r2SCAN meta-GGA run on zinc-blende gallium antimonide, shear strain of +2.25% between the [110] and [001] directions finished: ⟨dNN⟩ = 2.644 Å, shortest bond length from Sb to its first coordination sphere = 2.644 Å, distance from Sb to its farthest first-shell neighbor = 2.669 Å
r2SCAN meta-GGA run on Bi4Se3STe2 (Pm) finished: conduction-band effective mass = 0.16 m0
r2SCAN meta-GGA run on 2H-YCuO2 (P63/mmc), shear strain of +1.2% between the [11-20] and [1-100] directions finished: E(ε) − E(0) = 0.422 meV/atom, stress in shear = 0.736 GPa
r2SCAN meta-GGA run on LiCu3 (Pm-3m) (remark: doubtful) finished: average Fermi velocity = 7.787 10⁵ m/s
DFT (PBEsol) run on CaMg2Te3 (Immm) (remark: without LO-TO splitting) finished: highest-frequency Γ mode without LO–TO splitting = 213 cm⁻¹
MS0 run on GeSi9C2 (Pmm2) (remark: doubtful: it includes the strain energy of another functional's geometry) finished: E_f = 0.24 eV/atom
HSE06 hybrid DFT run on OsAlO4 (P21/c) finished: magnetic moment per atom = 0.17 μB/atom
r2SCAN meta-GGA run on AlZn (Cm) finished: average volume per atom = 15.3 Å³ per atom